Calculated properties

## WMoRuCo5 (P1, #1)
PET-OMat-S (machine-learned potential) results
formation energy: -0.06 eV per atom

## Cu2GeAs2 (I-42d, #122)
r²SCAN results
formation energy: 0.09 eV per atom

## Cs2CuBrCl6 (I4/mmm)
LDA results
remark: doubtful: it includes the strain energy of another functional's geometry
formation energy: -1.22 eV per atom

## ordered Ta0.5Nb1.5RuSi2 (Cm, #8)
r2SCAN+rVV10 results
remark: doubtful: it includes the strain energy of another functional's geometry
formation energy: -0.67 eV per atom

## IrCo2GeSi2 (Amm2, #38)
r²SCAN results
remark: doubtful
formation energy: -0.15 eV per atom

## Ni2Cu3Ag3Al2 (Pm, #6)
MACE-MPA-0 (machine-learned potential) results
formation energy: 0.08 eV per atom

## Ba3Sc2HfO9 (P-3m1, #164)
r²SCAN results
formation energy: -3.31 eV per atom

## Nb3Ga4 (Immm, #71)
r²SCAN results
formation energy: -0.26 eV per atom

## C8H7BrO2 (P-1)
MACE-MPA-0+D3(BJ) (machine-learned potential) results
remark: doubtful: it relaxed to a cell whose proportions differ from the given one's by over 8%
formation energy: -0.38 eV per atom

## Zn2Sn2SiO8 (C2/m)
PBEsol+D3(BJ) results
formation energy: -1.72 eV per atom

## Al6N3As2P (Cm, #8)
GGA-PBEsol results
formation energy: -0.74 eV per atom

## CrMoP2 (P-6m2), P-6m2 order with 6% unlike pairs
PET-OMat-S (machine-learned potential) results
formation energy: -0.54 eV per atom

## MnFeHfSn2 (I-4m2, #119)
r²SCAN results
formation energy: 0.07 eV per atom

## Ru7Sn3 (C2/m, #12)
PET-OMAD-S (machine-learned potential) results
formation energy: 0.17 eV per atom

## Sn2HfSe5S (Cm, #8)
rev-vdW-DF2 results
formation energy: -0.69 eV per atom

## SrNiSn3 (I4mm, #107)
SCAN+rVV10 results
remark: doubtful: it includes the strain energy of another functional's geometry
formation energy: -0.52 eV per atom

## ZrTaAl (P6_3/mmc, #194)
r²SCAN results
formation energy: -0.31 eV per atom

## Cd3HfRh8 (P3m1, #156)
MS-B86bl results
remark: doubtful: it includes the strain energy of another functional's geometry
formation energy: -0.19 eV per atom

## ZrRuSi (P21/m)
PET-MAD-S 1.6 (machine-learned potential) results
formation energy: -0.94 eV per atom

## PtCoGeSi (Pm)
BLYP results
formation energy: -0.31 eV per atom

## Ta7Pt (I4/mmm)
MACE-MPA-0 (machine-learned potential) results
formation energy: -0.17 eV per atom

## Pd5Ge (C2/m, #12)
WC results
remark: doubtful: it includes the strain energy of another functional's geometry
formation energy: -0.31 eV per atom

## LaMn2Si2C (P4/mmm, #123), ferromagnetic configuration
GGA-PBEsol results
formation energy: -0.54 eV per atom

## Sr6CSCl6 (P4/mmm, #123)
PBEsol+D3(BJ) results
remark: doubtful: it includes the strain energy of another functional's geometry
formation energy: -1.94 eV per atom